Simulation summary

- ilmenite-type ZnTiO3 in R-3, Si substituting for Zn, 1 in 8: PBEsol (remark: doubtful) substitution energy -0.17 eV
- Ti2GaN in R3m, (11-20) surface, 8.9 Å film: BEEF-vdW (remark: doubtful: it includes the strain energy of another functional's geometry) surface energy 2.12 J/m2